Simulation summary

crystal, case, theory, remark, energy of the pre-reaction complex relative to the gas-phase molecule and the bare glass [eV]
vitreous Na2Si2O5, "reaction Si-O + H2O → Si-OH + H-O of one molecule with one Si-O bond, at one 1.57 Å bond picked for a low transition state, with the attacked Si bonded to 4 O, and the leaving O to 1 Si and 3 Na at angles of 92°, 100° and 147° to the bond", rev-vdW-DF2 on r2SCAN+rVV10 geometries, not checked against measurements; a learned potential made the glass; other bonds change too; the search is unsure in glasses with a metal, -0.53
vitreous La2Si2O7, "reaction La-O + H2O → La-OH + H-O of one molecule with one La-O bond, at one 2.75 Å bond picked for a low transition state, with the attacked La bonded to 8 O, and the leaving O to 1 Si and 2 La at angles of 92° and 98° to the bond", PBE0-D3(BJ) on r2SCAN+rVV10 geometries, not checked against measurements; a learned potential made the glass; other bonds change too; the search is unsure in glasses with a metal, -0.78
silicon-rich hydrogenated amorphous silicon nitride (SiN:H) with 13% H (modelled as Si52N56H16), "reaction Si-N + NH3 → Si-NH2 + H-N of one molecule with one Si-N bond, at one 1.71 Å bond picked as typical, with the attacked Si bonded to 1 H and 3 N, and the leaving N to 3 Si at angles of 115° and 118° to the bond", r2SCAN+rVV10, not checked against measurements; the glass is a bond-switching model; other bonds change too; includes a lasting rearrangement of the glass, 0.66
Si28B24N54C8H10 model of amorphous SiBCN with 8 at.% hydrogen, "reaction Si-C + NH3 → Si-NH2 + H-C of one molecule with one Si-C bond, at one 1.88 Å bond picked as typical, with the attacked Si bonded to 3 N and 1 C, and the leaving C to 1 B and 3 Si at angles of 77°, 99° and 115° to the bond", r2SCAN on r2SCAN+rVV10 geometries, not checked against measurements; the glass is a bond-switching model; other bonds change too; this glass's gap and easiest reactions may be those of defects; counted from a lower form of the glass, -0.63
amorphous Si2N2O, "reaction Si-N + H2O → Si-OH + H-N of one molecule with one Si-N bond, at one 1.75 Å bond picked as typical, with the attacked Si bonded to 4 N, and the leaving N to 3 Si at angles of 90° and 151° to the bond", rev-vdW-DF2 on r2SCAN+rVV10 geometries, not checked against measurements; a learned potential made the glass; other bonds change too, 0.11
vitreous SiO2, "reaction Si-O + H2O → Si-OH + H-O of one molecule with one Si-O bond, at one 1.63 Å bond picked for a low transition state, with the attacked Si bonded to 4 O, and the leaving O to 2 Si at an angle of 117° to the bond", PBE0-D3(BJ) on r2SCAN+rVV10 geometries, not checked against measurements; a learned potential made the glass, -0.33
vitreous ZrSiO4, "reaction Si-O + H2O → Si-OH + H-O of one molecule with one Si-O bond, at one 1.58 Å bond picked as typical, with the attacked Si bonded to 4 O, and the leaving O to 1 Si and 1 Zr at an angle of 140° to the bond", r2SCAN+rVV10, not checked against measurements; a learned potential made the glass; other bonds change too; the search is unsure in glasses with a metal, -1.04
phosphosilicate glass with one P to eight Si (modelled as Si32P4O74), "reaction P-O + HCl → P-Cl + H-O of one molecule with one P-O bond, at one 1.57 Å bond picked as typical, with the attacked P bonded to 4 O, and the leaving O to 1 P and 1 Si at an angle of 122° to the bond", PBE0-D3(BJ) on r2SCAN+rVV10 geometries, not checked against measurements; the glass is a bond-switching model, -0.45
amorphous ZrO2, "reaction Zr-O + H2 → Zr-H + H-O of one molecule with one Zr-O bond, at one 2.13 Å bond picked as typical, with the attacked Zr bonded to 6 O, and the leaving O to 3 Zr at angles of 110° and 143° to the bond", rev-vdW-DF2 on r2SCAN+rVV10 geometries, not checked against measurements; a learned potential made the glass; other bonds change too; the search is unsure in glasses with a metal, 1.50
vitreous Al2SiO5, "reaction Si-O + NH3 → Si-NH2 + H-O of one molecule with one Si-O bond, at one 1.61 Å bond picked for a low transition state, with the attacked Si bonded to 4 O, and the leaving O to 1 Si and 1 Al at an angle of 122° to the bond", rev-vdW-DF2 on r2SCAN+rVV10 geometries, not checked against measurements; a learned potential made the glass; other bonds change too; the search is unsure in glasses with a metal, -0.62
hydrogenated amorphous silicon carbon nitride (SiCN:H) with 21 at.% H (model composition Si46N32C26H28), "reaction Si-N + NH3 → Si-NH2 + H-N of one molecule with one Si-N bond, at one 1.84 Å bond picked for a low transition state, with the attacked Si bonded to 1 N and 3 C, and the leaving N to 3 Si at angles of 84° and 132° to the bond", r2SCAN+rVV10, not checked against measurements; the glass is a bond-switching model; this glass's gap and easiest reactions may be those of defects, -0.36
vitreous InGaZnO4, "reaction Ga-O + H2 → Ga-H + H-O of one molecule with one Ga-O bond, at one 1.84 Å bond picked for a low product, with the attacked Ga bonded to 4 O, and the leaving O to 2 Ga and 1 Zn at angles of 89° and 96° to the bond", rev-vdW-DF2 on r2SCAN+rVV10 geometries, not checked against measurements; a learned potential made the glass; the search is unsure in glasses with a metal, 1.04